Simulation summary

amorphous InGaZnO4 (a-InGaZnO4), O atom (bonded to 3 In and 1 Ga; 3.74 Å from the defect) at interstitial H (charge -1; as a hydroxyl; nearest metals Ga at 2.4 Å, Ga at 2.5 Å, Zn at 2.8 Å, Ga at 2.9 Å and Ga at 3.1 Å); HSE06 on r2SCAN geometries (remark: such values missed their lab check; a learned potential made the glass; metals trap two of the electrons, and in HSE06 such forms are almost never as stable as charge +1; the sign means little, as η is near 1); ¹⁷O NMR quadrupolar coupling parameter C_Q -1.93 MHz